{"compound": "CuZnCr₄S₈", "space_group": "I4̄m2, No. 119", "system": "neutral S on the Cr site, 28-atom cell, from the pure elements", "method": "BLYP", "remark": "doubtful: it includes the strain energy of another functional's geometry", "formation energy [eV]": 3.93}
{"compound": "ordered Co₃Al₁.₅Ga₂.₅", "space_group": "Pm, No. 6", "method": "r2SCAN+rVV10", "density of states within about 0.4 eV of the Fermi level [states/eV per atom]": 0.684}
{"compound": "In₂GaSe₂S", "space_group": "P3m1, No. 156", "system": "neutral S on the Ga site (site 1 of 2), 36-atom cell", "method": "r2SCAN+D3(BJ)", "mean outward shift of the defect site's first shell of neighbours [Å]": 0.230, "largest shift of a host atom [Å]": 0.508}
{"compound": "delta′-NbN", "space_group": "P63/mmc", "system": "In substituting for Nb, 1 in 18", "method": "mBEEF", "density of states within about 0.4 eV of the Fermi level [states/eV per atom]": 0.262}
{"compound": "BaH₂SiP₄O₁₄", "space_group": "P1̄, No. 2", "system": "substitutional N impurity at the O site (site 5 of 7), 7.14% N", "method": "HSE06", "calculated widest gap near the Fermi level [eV]": 3.974, "calculated gap between filled and empty levels [eV]": 3.864, "net spin moment of the cell [μB]": 1}
{"compound": "Ag₃Cu₂Al₃", "space_group": "R3m, No. 160", "method": "EAM (force field)", "elastic constant C44 [GPa]": 31.37, "Poisson's ratio (Hill average)": 0.353, "longitudinal speed of sound in a polycrystal [km/s]": 4.664, "transverse speed of sound in a polycrystal [km/s]": 2.220, "elastic Debye temperature [K]": 296.4}
{"compound": "Ti₄Mo₃", "space_group": "C2/m, No. 12", "method": "EAM (force field)", "bulk modulus [GPa]": 145}
{"compound": "L12 TaCo₃", "method": "r2SCAN+SOC", "density of states within about 0.4 eV of the Fermi level [states/eV per atom]": 0.803}
{"compound": "Cs2TaBr3ClI2", "space_group": "Fmm2", "method": "HSE06", "remark": "doubtful: a missing or small moment may come from starting with too little spin, or none", "calculated band gap [eV]": 0.00}
{"compound": "Ti₂Au₂C (101̄1)", "space_group": "R3̄m, No. 166", "system": "10.5 Å film", "method": "LDA", "work function [eV]": 3.81}
{"compound": "Heusler FeCo₂Ge", "space_group": "Fm3̄m, No. 225", "system": "substitutional Zn impurity at the Co site, 1 in 16", "method": "r2SCAN", "lattice constant a [Å]": 5.728, "mean distance from the doped site to its 8 nearest neighbours [Å]": 2.529, "change in volume per atom [%]": 1.323}
{"compound": "BiSbSeTe2", "space_group": "Cm", "method": "rVV10", "formation energy [eV per atom]": -0.24}
{"compound": "Mn₂CrGeS₆", "space_group": "R3, No. 146", "system": "neutral Li interstitial, 30-atom cell, from the pure elements", "method": "MS-B86bl", "remark": "doubtful: it includes the strain energy of another functional's geometry", "formation energy [eV]": -1.70}
{"compound": "SrPdNiZn (112̄0)", "space_group": "R3m, No. 160", "system": "4.3 Å film", "method": "N12", "remark": "doubtful: it includes the strain energy of another functional's geometry", "surface energy [J/m²]": 1.02}
{"compound": "InAl₂P₃ (010)", "space_group": "Cc, No. 9", "system": "11.9 Å film", "method": "N12", "remark": "doubtful: it includes the strain energy of another functional's geometry", "surface energy [J/m²]": 0.76}
{"compound": "HfGeSi₂O₈", "space_group": "Immm, No. 71", "system": "neutral Si vacancy, 48-atom cell, from the pure elements", "method": "HSE06", "remark": "doubtful: it includes the strain energy of another functional's geometry", "formation energy [eV]": 14.94}
{"compound": "Ge5Si", "space_group": "P31m", "system": "In substituting for Si, 1 in 6", "method": "r2SCAN", "remark": "doubtful", "substitution energy [eV]": 0.52}
{"compound": "Sc₄RhCu₂Ga (101̄0)", "space_group": "R3̄m, No. 166", "system": "5.3 Å film", "method": "PBEsol", "work function [eV]": 3.45}
{"compound": "Hf₂TaSe₄Te₂", "space_group": "C2/m, No. 12", "method": "r2SCAN", "density of states within about 0.2 eV of the Fermi level [states/eV per atom]": 0.335}
{"compound": "La₃CoAl₃Si₂ (101̄0)", "space_group": "P6̄2m, No. 189", "system": "6.1 Å film", "method": "LDA", "density of states within about 0.2 eV of the Fermi level [states/eV per atom]": 0.833}
{"compound": "Ti2NbP", "space_group": "Cmcm", "method": "HSE06", "bulk modulus [GPa]": 184}
{"compound": "ordered TlCl₀.₆Br₀.₄", "space_group": "C2/m, No. 12", "method": "LDA", "mean electron effective mass [electron masses]": 0.33}
{"compound": "Co₂Ni (001)", "space_group": "I4₁/amd, No. 141", "system": "10.3 Å film", "method": "r2SCAN", "work function [eV]": 4.53}
{"compound": "LaCoPoO₆ (112̄0)", "space_group": "P312, No. 149", "system": "10.4 Å film", "method": "r2SCAN", "largest spin moment on one atom [μB]": 1.246}